Computed values

NaHg2 (P6/mmm) | DFT-r2SCAN | line resistivity at 8 nm linewidth and 300 K (square cross-section, r2SCAN) 30.0 micro-ohm cm
LiMg2Pt2Sb2 (P-4m2, #115) | DFT-r2SCAN | line resistivity at 8 nm linewidth and 300 K (square cross-section, r2SCAN) 39.3 micro-ohm cm
Ti4N5 (I4/m, #87) | DFT-r2SCAN | line resistivity at 8 nm linewidth and 300 K (square cross-section, r2SCAN) 79.6 micro-ohm cm
LaCuSb2 (P4/nmm) | DFT-r2SCAN | line resistivity at 8 nm linewidth and 300 K (square cross-section, r2SCAN) 51.2 micro-ohm cm
Lu2IrPt (Fm-3m, #225) | DFT-r2SCAN | line resistivity at 8 nm linewidth and 300 K (square cross-section, r2SCAN) 12.3 micro-ohm cm
SrPtN (P4_2/mmc, #131) | DFT-r2SCAN | line resistivity at 8 nm linewidth and 300 K (square cross-section, r2SCAN) 5.5 micro-ohm cm
MgNbB4 (P6/mmm, #191) | DFT-r2SCAN | line resistivity at 8 nm linewidth and 300 K (square cross-section, r2SCAN) 24.5 micro-ohm cm
L12 HfAl3 (Pm-3m, #221) | DFT-r2SCAN | line resistivity at 8 nm linewidth and 300 K (square cross-section, r2SCAN) 18.8 micro-ohm cm
Li2PdGe (F-43m, #216) | DFT-r2SCAN | line resistivity at 8 nm linewidth and 300 K (square cross-section, r2SCAN) 20.9 micro-ohm cm
Zr2InH2 (I4/mmm) | DFT-r2SCAN | line resistivity at 8 nm linewidth and 300 K (square cross-section, r2SCAN) 53.7 micro-ohm cm
ZrNi2Ga5 (I4/mmm, #139) | DFT-r2SCAN | line resistivity at 8 nm linewidth and 300 K (square cross-section, r2SCAN) 33.1 micro-ohm cm
NiRuBeSi (F-43m, #216) | DFT-r2SCAN | line resistivity at 8 nm linewidth and 300 K (square cross-section, r2SCAN) 34.9 micro-ohm cm